Computed values

compound	system	theory	remark	result
O-adsorbed Pd(111) (θ = 15.3 O/nm², initially adsorbate-free surface)	0.79 nm² supercell	r2SCAN+rVV10	a rebuilt layer, which a real surface needn't reach; its electronic state is in doubt; r2SCAN+rVV10's magnetism here may be an artefact	mean Bader charge (added O bonded to 4 Pd, with at least one of those over 0.6 Å above it) -0.89 e; mean O-Pd bond length (added O bonded to 4 Pd, with at least one of those over 0.6 Å above it) 2.000 Å
β-Si3N4(10-10) with 4.5 NH2 and 4.5 NH per nm², after adsorbing 0.8 HF per nm²	1.32 nm² cell	r2SCAN+rVV10	-	mean Bader charge (added H bonded to 1 N) 0.35 e; mean H-N bond length (added H bonded to 1 N) 1.014 Å